Simulation summary

* lanthanum orthoantimonate in I4_1/a, #88: r2SCAN+D3(BJ) formation energy from the elements -2.6 eV per atom
* SrBi2Ga2O7 in R32: MACE-MPA-0 (machine-learned potential) formation energy from the elements -1.9 eV per atom
* Ta3Ga in P4/mmm, #123: r2SCAN+SOC formation energy from the elements -0.2 eV per atom
* CuGaGe in F-43m: HSE formation energy from the elements 0.0 eV per atom